Hf2RuZn in Fm-3m, partner: sapphire(0001) / r²SCAN / work of adhesion on sapphire(0001) (r2SCAN) 3.28 J/m²
Hf5CuSn3 in P6_3/mcm, partner: sapphire(0001) / r²SCAN / work of adhesion on sapphire(0001) (r2SCAN) 2.72 J/m²